First-principles data

W2Mo4Co3Ru in Amm2
functional: HSE06
mean density of states in a window of roughly ±0.4 eV centred on EF: 0.326 states/eV per atom
spin polarization near the Fermi level: -17.11 %
largest single-site spin moment (m_max): 2.162 μB

NaAlSe₂ in C2/c, No. 15
functional: HISS
remark: without LO-TO splitting
highest phonon wavenumber at q = 0 (without LO–TO splitting): 438 cm-1

Al₂B₅N₆P in R3m, No. 160
functional: PET-MAD-S 1.6 (machine-learned potential)
elastic constant C44: 157.4 GPa
Poisson's ratio (Hill): 0.238
Vickers hardness (empirical model): 25.72 GPa
polycrystalline longitudinal elastic wave velocity vl: 12.21 km/s
speed of sound (shear waves, polycrystal): 7.158 km/s
Debye temperature derived from elastic moduli: 1184 K

Mn3Co4Pb in I4/mmm
functional: HSE06
remark: doubtful
cell volume per atom: 14.9 Å3/atom

Ca₂CdZn₂Te₅ in I4̄m2, No. 119
functional: r2SCAN
cell volume per atom: 35.6 Å3/atom

Cd₃Hg₃S₂Se₄ in P3m1, No. 156
functional: Stillinger-Weber (force field)
G_Hill: 26.62 GPa
Young's modulus (Voigt–Reuss–Hill average): 68.94 GPa
elastic constant C11: 94.18 GPa
elastic constant C12: 39.15 GPa
elastic constant C13: 35.04 GPa
elastic constant C33: 97.49 GPa

Fr2ZnF5 in P4/mmm, -1% uniaxial strain along [110]
functional: PBEsol
remark: doubtful: the average over energy may be far from the value at the Fermi level itself, and can even change the other way
mean density of states in a window of roughly ±0.2 eV centred on EF: 0.888 states/eV per atom

Bi₂O₂Se in I4/mmm, No. 139, under +3% shear between [001] and [110]
functional: HSE06
lowest optical-branch frequency at the BZ center (negative for an imaginary mode): 25.08 cm-1

NaInSiO4 in I-4
functional: r2SCAN
cell volume per atom: 15.1 Å3/atom

Ca₂Pt₂CoNiP₄ in C222, No. 21
functional: HSE06
cell volume per atom: 15.6 Å3/atom

Rb₂ZnGeTe₄ in I4̄2m, No. 121
functional: PBEsol
lowest optical-branch frequency at the BZ center (negative for an imaginary mode): 41.70 cm-1

CsRbMg3SiAs4 in P2
functional: HSE06
remark: doubtful: it includes the strain energy of another functional's geometry
enthalpy of mixing ΔH_mix from the C222 end members Rb₂Mg₃SiAs₄ and Cs₂Mg₃SiAs₄: 0.807 meV atom⁻¹

In₄P₃Bi in P4̄3m, No. 215, at the lattice parameters of In₄As₃Bi
functional: r2SCAN
remark: without LO-TO splitting
highest phonon wavenumber at q = 0 (without LO–TO splitting): 261 cm-1

Ag₂SiTe₃ in Cmc2₁, No. 36
functional: LDA
directionally averaged hole effective mass (harmonic mean): 0.442 mₑ

Cd₄Zn₃S₅Te₂ in R3m, No. 160, pressure: 3 GPa
functional: Stillinger-Weber (force field)
remark: without LO-TO splitting
highest phonon wavenumber at q = 0 (without LO–TO splitting): 457 cm-1

TiAlCo₂ in P4/mmm, No. 123
functional: r2SCAN
remark: doubtful
enthalpy of mixing ΔH_mix from the Pm3̄m end members TiCo and AlCo: -46.40 meV atom⁻¹

TiNiCoAl in F4̄3m, No. 216, pressure: 8 GPa
functional: r2SCAN
lowest optical-branch frequency at the BZ center (negative for an imaginary mode): 177.1 cm-1

CrTiSi3C5 in P3m1, -1% biaxial strain in the (0001) plane
functional: r²SCANh
magnetic moment: 0.20 Bohr magnetons per atom

IrPdGeSi in Pmn2₁, No. 31
functional: BEEF-vdW
cell volume per atom: 15.6 Å3/atom

InSeS in P2₁/c, No. 14
functional: revTPSS
directionally averaged hole effective mass (harmonic mean): 0.935 mₑ

SnCl₃ in R3̄, No. 148
functional: HISS
theoretical minimum direct band gap: 4.500 eV

SrIr₂O₆ in P3̄1m, No. 162, under +3.6% shear between [112̄0] and [11̄00]
functional: BLYP
magnetic moment: 0.07 Bohr magnetons per atom

WNbSiGe in Pmm2
functional: vdW-DF-cx
mean density of states in a window of roughly ±0.2 eV centred on EF: 0.555 states/eV per atom

Sr₄BeCdP₂As₂ in Pm, No. 6
functional: r2SCAN
crystal density: 4.047 g/cm3
average distance from each atom to its closest neighbor: 2.588 angstrom
a-axis length: 7.546 angstrom
unit-cell edge length b: 4.218 angstrom
c: 9.186 angstrom
∠(a, c) of the conventional cell: 106.4 deg